Computed values

a-WO3 surface (4.1 OH nm⁻²) representing the native oxide of tungsten, reaction O-H* + Ru(cymene)(chd) → O-Ru(chd)(cymene·H)* (Ru(cymene)(chd) = (1,3-cyclohexadiene)(p-cymene)ruthenium), lateral cell area: 1.46 nm² by r2SCAN+rVV10 (remark: one patch of a glass that a learned potential made) => interatomic distance across the newly formed H–C bond in the relaxed product 1.09 Å, interatomic distance across the newly formed Ru–O bond in the relaxed product 2.12 Å
Mo(CO)(NH3)⁻(g) → Mo(NH3)⁻(g) + CO(g) by ωB97M-V//ωB97X-D3(BJ) (remark: not checked against measurements; spin-contaminated) => dissociation energy (T = 0 K) 1.43 eV